At the DFT (PBEsol) level, CsSeO₄(0 0 1) surface (space group I4₁/amd) (3.6 Å slab) shows a surface energy of 0.11 J m⁻².
At the DFT (PBEsol) level, Ga₂AlP₂As (space group P3m1) shows a bulk modulus B_0 of 80 GPa.
At the HSE06@PBE level, Li₂CaSiO₄(1 0 0) surface (space group I-42m) (10.1 Å slab) (remark: doubtful: the cell may not be fully relaxed) shows a theoretical bandgap energy of 5.59 eV.
At the DFT (PBEsol) level, C54 TiSi₂(0 1 0) surface (space group Fddd) (10.2 Å slab) shows a density of states N(E) averaged over approximately E_F ± 0.2 eV of 0.566 states/eV per atom.
According to DFT (PBEsol), Si₄GeC₃ (space group P-43m) has a Hill-averaged shear modulus G_H of 106.4 GPa, an E_VRH of 262.0 GPa, an energy relative to the composition-weighted average of SiGe and SiC in their F-43m forms of 389.7 meV per atom, a VRH Poisson's ratio of 0.231, an empirical Vickers hardness estimate of 16.07 GPa and an aggregate compressional wave velocity V_P of 9.143 km s⁻¹.
At the PET-OMAD-S (machine-learned potential) level, NbSiC₂ (space group R3m) shows a c44 of 45.98 GPa, a VRH Poisson's ratio of 0.328, an aggregate compressional wave velocity V_P of 7.766 km s⁻¹, an isotropic aggregate V_S of 3.932 km s⁻¹ and a Debye temperature from elastic constants of 570.6 K.
According to DFT (r2SCAN), the (001) surface of GaAl2 (space group Immm) (4.3 Å film) has a work function of 4.38 eV.
At the DFT (PBEsol) level, an isolated sheet of PdTa₂Te₂SSe₃ (remark: doubtful: it includes the strain energy of another functional's geometry) shows a formation energy from the elements of -0.59 eV/atom.
According to PET-MAD-S 1.6+D3(BJ) (machine-learned potential), Ge₃HfSi₂N₈ (space group C2) (remark: doubtful: the cell and its end members may not have kept one structure) has an energy relative to the composition-weighted average of Ge₃Si₃N₈ and Ge₃Hf₃N₈ in their C2 forms of 42.46 meV per atom.
According to DFT (PBE), Ta replacing Sc in C15 ScNi₂ (1 out of 8) has a lattice constant a of 6.894 Å, a doped-site bond distance d_avg, averaged over the 16 nearest neighbours of 2.860 Å and a change in average atomic volume of -0.861 %.
According to rSCAN, Ir₂PdCuB₂ (space group Cc) (remark: doubtful: it includes the strain energy of another functional's geometry) has a formation energy from the elements of -0.26 eV/atom.
According to SCAN, HfTi7Si8 (space group Fmmm) has a density of states N(E) averaged over approximately E_F ± 0.4 eV of 0.545 states/eV per atom.
According to DFT (r2SCAN), In₃NP₂(11-20) surface (space group P3m1) (3.9 Å slab) has a mean distance to the closest neighbouring atom of 2.277 Å, a distance between the top and bottom atomic planes of the slab of 2.874 Å and a shortest interatomic contact of 2.062 Å.
According to HSEsol, HfSnS₂Se₂ (space group Pm) (remark: doubtful: the gap is so narrow that the bands may be crossed or inverted) has a theoretical direct band gap of 1.052 eV.
At the DFT (LDA) level, a (11-20) film of LiPd (about 10 Å thick, with Cd for the outermost Li) shows a theoretical bandgap energy of 0.00 eV.
According to DFT (PBE), a neutral vacant P site in ordered InP₀.₅As₀.₅ (space group R3m) (28-atom cell, μ_i = μ_i(pure element)) has an E_f of 2.44 eV.
At the DFT (PBE) level, the (110) surface of AgCuNiSn (space group F-43m) (6.6 Å film) shows a theoretical bandgap energy of 0.00 eV.
According to DFT (LDA), PdTe₂(10-10) surface (space group P-3m1) (10.5 Å slab) has a work function of 5.11 eV.
At the AM05 level, a (110)-oriented slab of MnCoPtNi (~8 Å thick, indexed on the ordered crystal's axes, outermost Mn replaced by Fe) shows a magnetic moment of 1.46 μB per atom.
At the DFT (PBE) level, Li2TaNbO6 (space group R3) shows a harmonic mean of the directional hole effective masses of 1.917 m₀.
At the DFT (PBE) level, Ga₄Bi₃Sb (space group I4mm) shows a bulk modulus B_0 of 34 GPa.
At the DFT (LDA) level, hexagonal close-packed Rh(0001) surface (4.4 Å slab) shows a work function of 5.56 eV. When Rh (fcc, Fm-3m) is measured, the work function is 4.8 eV (photoelectric).
At the revPBE level, a neutral Si-on-W antisite defect in tetragonal WSi₂ (Si-rich limit, 27-atom supercell) (remark: doubtful: it includes the strain energy of another functional's geometry) shows an E_f of 3.79 eV.
According to DFT (LDA), SnPtS₄ (space group P2/m) has a m_e* of 0.46 m₀.
According to DFT (PBE), Hf₂Zr₂NbN₅ (space group R3m) has a lattice constant a of 3.217 Å and a c of 39.19 Å.
According to DFT (r2SCAN), Ga₃NAs₂(1 0 0) surface (space group Imm2) (5.7 Å slab) has an IP of 5.40 eV.
At the DFT (PBEsol) level, ordered Ba₂Hf₀.₅Zr₀.₅PbO₆ (space group I4/mmm) shows a volume of 15.0 Å³ per atom.
At the SevenNet-l3i5 (machine-learned potential) level, a neutral vacant La site in LaAgF₄ (space group R-3m) (24-atom cell, μ_i = μ_i(pure element)) shows an E_f of 13.09 eV.
At the PW91 level, GeSiO4 (space group C2221) (remark: doubtful: it includes the strain energy of another functional's geometry) shows a formation energy from the elements of -2.16 eV/atom.
At the DFT (LDA) level, a neutral Al-on-Ga antisite defect in ScGaAl₂O₆ (space group R3) (40 atoms/cell) shows a theoretical maximum gap around the Fermi energy of 4.651 eV and a theoretical energy gap between occupied and unoccupied states of 4.651 eV.
At the DFT (PBEsol) level, an isolated sheet of NbW₃S₄Se₄ shows a density of states N(E) averaged over approximately E_F ± 0.4 eV of 0.423 states/eV per atom.
According to DFT (LDA), TiAl(1 1 0) surface (space group Pmmm) (9.5 Å slab) has a work function of 4.40 eV.